1. zirconium diphosphide (Pnma, No. 62): GGA-PBE electronic DOS in a window of about ±0.4 eV centered on the Fermi energy 0.181 states/eV per atom